Calculated properties

Ca2Co4B4ON in Cmmm, +2.4% uniaxial strain along [100]
functional: CHGNet 0.3.0 (machine-learned potential)
remark: without LO-TO splitting
top optical phonon: 1120 cm⁻¹

Fr2Li2Hg2TeSe3 in C2
functional: DFT-HSE06
remark: doubtful: it includes the strain energy of another functional's geometry
energy of mixing from FrLiHgSe2 and FrLiHgTe2 in the I-4m2 structure: 6.009 meV/atom

YIrZn in Cmcm, #63
functional: r2SCAN+SOC
volume: 18.8 Å³ per atom

Ba₃SiO₅ in P-43m, #215
functional: G0W0+BSE
refractive index at 589 nm with excitons: 1.906